{"compound": "amorphous InGaZnO4 (cooled at 3 K/ps)", "system": "O atom (bonded to 1 In and 2 Ga; 3.15 Å from the defect) at an O vacancy (charge +2; the missing O was bonded to 2 Ga and 1 Zn; nearest metals Ga at 1.9 Å, Zn at 1.9 Å, Ga at 2.0 Å, Zn at 3.2 Å and Zn at 3.3 Å)", "method": "LAK on r2SCAN geometries", "remark": "such values missed their lab check; a learned potential made the glass", "¹⁷O C_Q [MHz]": 5.55}